Simulation summary

| crystal | symmetry | case | method | remark | result |
|---|---|---|---|---|---|
| SnTaS4 | P2/m | neutral tantalum antisite on the tin site (Ta_Sn), 24-atom cell, from the pure elements | r2SCAN meta-GGA | doubtful: it includes the strain energy of another functional's geometry | E_form -2.0 eV |
| NbScC2(11-20) | R-3m | 9.6 Å film | PET-OMat-S (machine-learned potential) | - | surface formation energy 2.7 J/m^2 |
| SnGeS4 | P2/m | sheet, 3 layers | r2SCAN+rVV10 | - | CBM depth below vacuum 5.7 eV |
| NbMoSe4 | Cm | - | r2SCAN+rVV10 | doubtful: it includes the strain energy of another functional's geometry | ΔE_f -0.8 eV per atom |
| Al3GaN3P | P3m1 | neutral phosphorus antisite on the aluminum site (P_Al) (next to 1 N), 32-atom cell, from the pure elements | r2SCAN meta-GGA | doubtful: it includes the strain energy of another functional's geometry | E_form 0.6 eV |
| Sn3HfGe2Si2O16 | P1 | - | DFT (PBE) | doubtful: it includes the strain energy of another functional's geometry | ΔE_f -1.8 eV per atom |
| titanium orthosilicate | P2 | indium-on-titanium substitution (In_Ti) (site 2 of 2), 1 in 6 | r2SCAN meta-GGA | - | net magnetic moment of the simulation cell (spin only) 1 μ_B; maximum spin magnetic moment on a single atom 0.138 μ_B |
| Ti2ZrN3 | P-3m1 | neutral zirconium antisite on the titanium site (Zr_Ti), 24-atom cell, from the pure elements | DFT-LDA | doubtful: it includes the strain energy of another functional's geometry | E_form -0.2 eV |
| Hg2K | - | film, in (110) orientation,, about 11 Å thick, with In for the outermost Hg | DFT-LDA | - | electronic DOS in a window of about ±0.2 eV centered on the Fermi energy 0.564 states/eV per atom |
| aluminum nitride | F-43m | sulfur-on-nitrogen substitution (S_N), 1 in 27 | DFT (PBE) | - | substitution energy E_sub 3.3 eV |
| Nb2TaC3 | R32 | - | DFT (PBEsol) | - | crystallographic density D_x 9.836 g/cm3; average nearest-neighbor distance ⟨d_NN⟩ 2.253 angstrom; cell length a 5.240 angstrom; length of lattice vector c 8.579 angstrom; average distance d_avg from Nb to the 6 nearest atoms 2.259 angstrom; average distance d_avg from Ta to the 6 nearest atoms 2.254 angstrom |
| Nb2PdS3Se3 | - | 2D sheet | r2SCAN meta-GGA | - | electronic DOS in a window of about ±0.4 eV centered on the Fermi energy 0.150 states/eV per atom |
| MoWO6 | P4mm | tantalum-on-molybdenum substitution (Ta_Mo), 1 in 4 | DFT (PBE) | - | substitution energy E_sub -1.5 eV |
| Ga2Al4P2SbAs3 | P1 | - | r2SCAN meta-GGA | - | average distance d_avg from Sb to the 4 nearest atoms 2.607 angstrom |
| sodium tellurite | P-3 | - | MACE-MPA-0 (machine-learned potential) | - | G_H 16.00 GPa; Hill Young's modulus E_H 40.98 GPa; elastic stiffness constant C11 73.60 GPa; elastic stiffness constant C12 24.80 GPa; elastic stiffness constant C13 7.24 GPa; elastic stiffness constant C33 59.40 GPa |
| AlGa2ScO6 | R3 | zinc-on-gallium substitution (Zn_Ga) (site 2 of 2), 1 in 8 | DFT (PBE) | - | net magnetic moment of the simulation cell (spin only) 0.999 μ_B; maximum spin magnetic moment on a single atom 0.109 μ_B |
| magnesium chloride | P4_2/mnm | neutral missing magnesium atom (v_Mg), under -1% of biaxial strain in the (001) plane, 24-atom cell | DFT (PBE) | doubtful: the moment doesn't fit the electron count, so bands are partly filled on this k-mesh | net magnetic moment of the simulation cell (spin only) 1.804 μ_B; maximum spin magnetic moment on a single atom 0.185 μ_B |
| CdGeCl6 | R3 | 2D sheet, 2 layers | PBE+D3(BJ) | - | cleaving energy 0.2 J/m^2 |
| MoSeTe | P-3m1 | 2D sheet, 2 layers | HSE06@PBE | - | CBM depth below vacuum 3.2 eV |
| MgFeF4 | Cmmm | - | mBJ | - | net magnetization 0.7 μB per atom |
| Si5C3Ge2 | R3m | - | DFT-LDA | - | cell length a 3.322 angstrom; length of lattice vector c 44.42 angstrom |
| Zr4VTa3C4N4 | P3m1 | molybdenum-on-tantalum substitution (Mo_Ta), 1 in 6 | DFT (PBE) | - | electronic DOS in a window of about ±0.4 eV centered on the Fermi energy 0.599 states/eV per atom |
| B1 lithium chloride(110) | - | 3.6 Å film | PBE+D3(BJ) | - | CBM depth below vacuum 1.8 eV |
| AlGaAsSb(11-20) | P3m1 | 8.4 Å film | r2SCAN meta-GGA | - | CBM depth below vacuum 3.9 eV |
| NiFe | P-6m2 | (11-20) surface, 8.6 Å film | DFT (PBE) | - | vacuum work function 3.8 eV |
| GeSi4 | C2/m | neutral missing silicon atom (v_Si) (site 3 of 4), 30-atom cell | DFT (PBE) | doubtful: a label or description may not fit the structure that was computed | net magnetic moment of the simulation cell (spin only) 0.107 μ_B; maximum spin magnetic moment on a single atom 0.009 μ_B |
| Zn2SeTe | R3m | neutral zinc antisite on the selenium site (Zn_Se), 28-atom cell | DFT (PBEsol) | doubtful: the moment doesn't fit the electron count, so bands are partly filled on this k-mesh | net magnetic moment of the simulation cell (spin only) 1.546 μ_B; maximum spin magnetic moment on a single atom 0.171 μ_B |
| AlIn5As6 | P3m1 | - | DFT (PBE) | - | theoretical highest occupied to lowest unoccupied eigenvalue gap 0.000 eV |
| ZnMgO2 | P4/mmm | - | SCAN | doubtful: it includes the strain energy of another functional's geometry | formation energy referenced to the Fm-3m phases of MgO and ZnO -5.700 meV atom⁻¹ |
| Al2GaInO6 | Cm | neutral missing aluminum atom (v_Al) (6-fold site), 30-atom cell | vdW-DF2 | - | net magnetic moment of the simulation cell (spin only) 3 μ_B; maximum spin magnetic moment on a single atom 0.689 μ_B |
| calcium fluoride | Fm-3m | neutral missing fluorine atom (v_F), 24-atom cell | DFT (PBEsol) | - | net magnetic moment of the simulation cell (spin only) 1 μ_B; maximum spin magnetic moment on a single atom 0.027 μ_B |
| Ti2NiMnO6 | R3 | - | DFT (PBEsol) | not the ground state | net magnetization 0.7 μB per atom |